Simulation summary

With GGA-PBE, we obtain for RbAgSe (P63/mmc) a volume of 31.0 Å³ per atom.
With r²SCAN, we obtain for PuZrN2 (I41/amd) a volume of 13.5 Å³ per atom.
Calculations on Ac2SnO2S3 (Pnma) with r²SCAN yield a volume of 22.4 Å³ per atom.
With r2SCANh, we obtain for hexagonal LiTaO2 (lithium tantalum oxide) (P6_3/mmc) a volume of 9.4 Å³ per atom.